r2SCAN predicts that a (11$\bar{2}$2) slab of Zr$_2$O (P312) has a surface energy of 1.7 J/m2.